DFT results

Formula	Case	Functional	Remark	Result
the gas-phase reaction Al(tBu)3 → AlH(tBu)2 + Me2C=CH2	-	transition-state theory on CCSD(T)//PBE0-D3(BJ)	not checked against measurements	log10[k∞(200 °C)/s⁻¹] -1.3; log10[k∞(300 °C)/s⁻¹] 1.2; log10[k∞(400 °C)/s⁻¹] 3.0
gas-phase oxidative addition CuCp + NH3 → CuH(NH2)Cp	-	transition-state theory with Eckart tunneling on PBE0-D3(BJ)//ωB97X-D3(BJ)	the same calculation in ωB97M-V missed its lab check on rates; needs a change of spin, so may be far slower; may be far slower at low pressure; the pair may be trapped as a complex; a path in another spin may be far faster	log10 of the high-pressure rate constant k∞ (cm³ molecule⁻¹ s⁻¹) on the triplet potential energy surface at T = 100 °C -39.8; log10 of the high-pressure rate constant k∞ (cm³ molecule⁻¹ s⁻¹) on the triplet potential energy surface at T = 200 °C -33.9; log10 of the high-pressure rate constant k∞ (cm³ molecule⁻¹ s⁻¹) on the triplet potential energy surface at T = 300 °C -30.0; log10 of the high-pressure rate constant k∞ (cm³ molecule⁻¹ s⁻¹) on the triplet potential energy surface at T = 400 °C -27.1
CH₂OH(a) → CH₂(a) + OH(a) at the Si-terminated TaSi₂(10-12) surface	-	rev-vdW-DF2	not checked against measurements; the surface itself rearranges	reaction energy for separately adsorbed reactants and products -1.20 eV
surface reaction CH₂CC(O)CCHCHC* + O* ⟶ CHCC(O)CCHCHC* + OH* on the Ir(111) slab	-	rev-vdW-DF2	not checked against measurements	reaction energy for separately adsorbed reactants and products 0.09 eV
GB diffusion of Te in the Σ5 (210)[001] symmetric tilt GB of fcc Ag	-	PBEsol	the same calculation in r2SCAN missed its lab check; may depend on the cell's width	Q along [001] (formation + migration) 0.77 eV; activation energy in the easiest direction minus the bulk value -0.69 eV; lowest grain-boundary diffusion activation energy relative to bulk, including the segregation energy -1.33 eV
SiO₂ on Si(111)	Si dangling bond (backed by three Si, a centre of the Pb family) near the interface, Si side of interface 2, d = 0.8 Å	HSE06	one site in one model; shallow levels aren't counted	stable charge state at the Si VBM 1 e; stable charge state with the Fermi level at the conduction band minimum of Si -1 e
CH3C(CH2)OH adsorbed on Ni/Si-terminated NiSi(111)	-	rev-vdW-DF2	-	shortest C-Si distance (adsorbate C, surface Si) 1.93 Å; shortest O-Si distance (adsorbate O, surface Si) 1.94 Å; longest carbon-carbon bond length in the adsorbate 1.53 Å; d_C–O of the adsorbed species 1.53 Å
the gas-phase reaction SiCl3OC(CH3)(CHC(CH3)(O)) → SiCl3OC(CH3)(CHC(CH2)(O)) + H	-	r2SCAN-D4//PBE0-D3(BJ)	not checked against measurements	molar reaction enthalpy at 298 K 363.1 kJ mol⁻¹